DFT results

DFT-r2SCAN run on Y4N2O3 (space group C2/m) finished: lowest zone-centre optic mode frequency (negative when imaginary) = 97.78 cm^-1, mean electronic dielectric constant ε∞ = 4.877, directionally averaged long-wavelength refractive index = 2.208
DFT-PBEsol run on RaAuSF (space group P4/nmm) finished: lowest zone-centre optic mode frequency (negative when imaginary) = -107.9 cm^-1
DFT-PBEsol run on CaMnRhP2 (space group I-4m2), -0.5% uniaxial strain along [100] finished: lowest zone-centre optic mode frequency (negative when imaginary) = 182.4 cm^-1
MACE-MPA-0 (machine-learned potential) run on AlVO4 (space group F-43m) finished: lowest zone-centre optic mode frequency (negative when imaginary) = 43.68 cm^-1
PET-OMat-S (machine-learned potential) run on Hf4SiC2S (space group P-6m2) finished: lowest zone-centre optic mode frequency (negative when imaginary) = 66.68 cm^-1
PET-OMat-S (machine-learned potential) run on Ag2Ga2S3Te (space group C2), biaxially strained by -1.5% in the (010) plane finished: lowest zone-centre optic mode frequency (negative when imaginary) = 28.33 cm^-1
PET-OMAD-S+D3(BJ) (machine-learned potential) run on SrRuCdH6 (space group Cm) finished: lowest zone-centre optic mode frequency (negative when imaginary) = 131.0 cm^-1
WC run on KN3 (space group R-3m) finished: lowest zone-centre optic mode frequency (negative when imaginary) = 126.3 cm^-1
DFT-PBEsol run on Rb2Li2PtO4 (space group C2/m), lattice parameters set to K2Li2PtO4 values finished: lowest zone-centre optic mode frequency (negative when imaginary) = 78.27 cm^-1, mean electronic dielectric constant ε∞ = 4.727, directionally averaged long-wavelength refractive index = 2.174
DFT-HSE06 run on RhAg2CuAl4 (space group P3m1) finished: lowest zone-centre optic mode frequency (negative when imaginary) = 44.75 cm^-1
DFT-r2SCAN run on Ti3Mn2Fe (space group P4/mmm), biaxially strained by +1.5% in the (001) plane (remark: doubtful) finished: lowest zone-centre optic mode frequency (negative when imaginary) = -32.66 cm^-1
DFT-PBEsol run on V2MoO8 (space group Cmm2), +1% uniaxial strain along [001] finished: lowest zone-centre optic mode frequency (negative when imaginary) = -117.4 cm^-1
PET-OMat-S (machine-learned potential) run on La2ZrTaGe2 (space group Immm) finished: lowest zone-centre optic mode frequency (negative when imaginary) = 71.48 cm^-1
PET-MAD-S 1.6 (machine-learned potential) run on CdAt3 (space group C2) finished: lowest zone-centre optic mode frequency (negative when imaginary) = 23.46 cm^-1
DFT-HSE06 run on ScRh2NiB (space group P4/mmm), +3% biaxial strain in the (110) plane, other dimensions held finished: lowest zone-centre optic mode frequency (negative when imaginary) = 115.4 cm^-1
PET-MAD-S 1.6 (machine-learned potential) run on TiMoSi2 (space group Pmm2) finished: lowest zone-centre optic mode frequency (negative when imaginary) = 184.4 cm^-1
DFT-PBEsol run on Cs3RbTe2 (space group P-4m2), biaxially strained by +0.75% in the (001) plane finished: lowest zone-centre optic mode frequency (negative when imaginary) = 37.97 cm^-1, mean electronic dielectric constant ε∞ = 3.615, directionally averaged long-wavelength refractive index = 1.901, birefringence (ne − no) = -0.004
DFT-PBEsol run on TiNiCuIn (space group F-43m) finished: lowest zone-centre optic mode frequency (negative when imaginary) = 134.0 cm^-1
PET-OMAD-S (machine-learned potential) run on Ir2CuAl6 (space group P-3m1) finished: lowest zone-centre optic mode frequency (negative when imaginary) = 65.07 cm^-1
PET-OMAD-S (machine-learned potential) run on RbLiZnF6 (space group P312), uniaxial [0001] strain of +0.75% finished: lowest zone-centre optic mode frequency (negative when imaginary) = 64.01 cm^-1
PET-OMAD-S (machine-learned potential) run on CGe3Si6 (space group Imm2) finished: lowest zone-centre optic mode frequency (negative when imaginary) = 73.67 cm^-1
DFT-PBEsol run on CoNiHg2 (space group P4/mmm) (remark: not the ground state; doubtful: it relaxed to a cell whose proportions differ from the given one's by over 8%) finished: lowest zone-centre optic mode frequency (negative when imaginary) = 88.62 cm^-1
r2SCAN+D3(BJ) run on As2Se3 (space group P-3m1), P = 4 GPa finished: lowest zone-centre optic mode frequency (negative when imaginary) = 74.58 cm^-1
DFT-HSE06 run on VNb2C2 (space group Immm) finished: lowest zone-centre optic mode frequency (negative when imaginary) = 203.5 cm^-1